DFT results

In3NSb2 (I-4m2); r2SCAN+SOC; DOS within ~0.4 eV of E_F 0.204 states/eV per atom
monoclinic Ge5Si7 (Pm), V_Ge[0] defect (site 2 of 5), supercell size: 24 atoms; r²SCAN; average outward movement of the atoms coordinating the defect site -0.555 Å; maximum host-atom displacement Δr_max 1.927 Å